{"compound": "Ga2AlP3", "space_group": "Cm", "system": "at 1 GPa", "method": "WC", "remark": "doubtful", "electron effective mass [m_0]": 0.28}
{"compound": "W2Mo2Se3Te5", "space_group": "P3m1", "system": "-4.5% biaxial strain in the (0001) plane, other dimensions held", "method": "optB88-vdW", "electron effective mass [m_0]": 0.42}
{"compound": "BeZn3S4", "space_group": "P-43m", "method": "r2SCAN", "electron effective mass [m_0]": 0.25}
{"compound": "TiSnPt2S8", "space_group": "C2/m", "system": "+0.8% uniaxial strain along [001]", "method": "PBEsol", "electron effective mass [m_0]": 0.36}
{"compound": "C9H4BrN3S2", "space_group": "P21/c", "method": "rVV10", "electron effective mass [m_0]": 4.96}
{"compound": "MgAs2O6", "space_group": "P-421m", "method": "r2SCAN", "electron effective mass [m_0]": 0.26}
{"compound": "CdS", "space_group": "R-3m", "method": "M06-SX", "electron effective mass [m_0]": 0.16, "measured": "CdS (hexagonal, P63mc): electron mass 0.21 m_e"}
{"compound": "C2H10BN", "space_group": "P21/c", "system": "at 3 GPa", "method": "r2SCAN+rVV10", "electron effective mass [m_0]": 0.88}
{"compound": "PbS", "space_group": "P63mc", "system": "-1% biaxial strain in the (0001) plane", "method": "r2SCAN+rVV10", "electron effective mass [m_0]": 0.20, "measured": "unstrained PbS (halite, Fm-3m): electron mass 0.16 m_e (density-of-states)"}
{"compound": "PbZrO3", "space_group": "Amm2", "system": "-0.75% uniaxial strain along [001]", "method": "AK13", "electron effective mass [m_0]": 0.45}
{"compound": "C10H14O4Pt", "space_group": "P-1", "system": "at 6 GPa", "method": "LDA", "electron effective mass [m_0]": 1.78}
{"compound": "LaSiO", "space_group": "R-3m", "method": "mBJ", "electron effective mass [m_0]": 0.29}
{"compound": "alpha-As2Te3", "method": "rev-vdW-DF2", "electron effective mass [m_0]": 0.17, "measured": "electron mass 0.36 m_e (300 K)"}
{"compound": "HfO3", "space_group": "Cmcm", "system": "-0.5% biaxial strain in the (010) plane", "method": "r2SCAN+D3(BJ)", "electron effective mass [m_0]": 0.94}
{"compound": "KAgHgS2", "space_group": "C2/m", "method": "LDA", "electron effective mass [m_0]": 0.14}
{"compound": "Sr2CuO2I", "space_group": "R-3m", "method": "r2SCAN", "remark": "doubtful", "electron effective mass [m_0]": 0.99}
{"compound": "BaSrCa2Sb2O", "space_group": "I4mm", "method": "PBEsol", "electron effective mass [m_0]": 0.14}
{"compound": "SrHOCl", "space_group": "P63mc", "system": "+0.75% biaxial strain in the (11-20) plane", "method": "HSE06", "electron effective mass [m_0]": 0.41}
{"compound": "SnGe4SiN8", "space_group": "I-4", "method": "r2SCAN", "electron effective mass [m_0]": 0.23}
{"compound": "CsRbWO4", "space_group": "I-4", "system": "on the lattice of CsRbOsO4", "method": "SCAN+rVV10", "electron effective mass [m_0]": 0.65}
{"compound": "scheelite-type CaMoO4", "space_group": "I41/a", "method": "vdW-DF2", "electron effective mass [m_0]": 2.62}
{"compound": "C2H6S2", "space_group": "P212121", "system": "+1.5% shear strain between [100] and [010]", "method": "PBEsol+D3", "electron effective mass [m_0]": 1.40}
{"compound": "C18H12", "space_group": "C2/c", "system": "at 2 GPa", "method": "SCAN+rVV10", "electron effective mass [m_0]": 1.04}
{"compound": "Mg2GeO4", "space_group": "I4/mmm", "system": "at 16 GPa", "method": "r2SCAN", "electron effective mass [m_0]": 0.35}